| formula | space group | case | functional | remark | Δω_harm (¹²C→¹³C at defect C) [cm⁻¹] | Δω_harm (²⁴Mg → ²⁶Mg at the defect Mg) [cm⁻¹] | isotopic shift Δω in the harmonic approximation (¹³C relative to ¹²C at a site 1.89 Å from the Mg of the defect) [cm⁻¹] |
|---|---|---|---|---|---|---|---|
| 4H-carborundum | No. 186 | C_i–Mg_Si complex, 4H polytype, charge +1, Cs symmetry, local vibrational mode: the 4th highest of 8, in a phonon gap | r²SCAN | its lab check passed, but had no case like this | -1.5 | -2.5 | -13.7 |